DFT results

| compound | system | method | remark | ¹¹⁵In isotropic hyperfine constant [MHz] | ¹¹⁵In dipolar hyperfine coupling T (A∥ = A_iso + 2T) [MHz] |
|---|---|---|---|---|---|
| bixbyite indium oxide | (N(O)–F(i)) defect complex, charge -1, spin 1/2, about C1 symmetry, nucleus: In with 5 O at 2.11 to 2.24 Å and 1 N at 2.19 Å, 2.19 Å from the atom with the most spin | PBEsol on HSE06 geometries | a lower, rearranged state exists; the isotropic part lacks core polarization | -158 | -1.49 |